formula & space group & system & method & result \\
\hline
Ba3SrO4 & R-3m, #166 & (01-15) facet & DFT (r2SCAN) & surface energy 0.54 J/m2 \\
Tl4TiSiO10 & P2_1/m, #11 & - & HSEsol & theoretical band gap 1.69 eV \\
Zr2RuSb2 & R3m & - & DFT (r2SCAN) & theoretical least direct gap 0.84 eV \\
brannerite-type MgV2O6 & - & - & r²SCAN+U+rVV10 & shear modulus 54 GPa; Young's modulus 136 GPa \\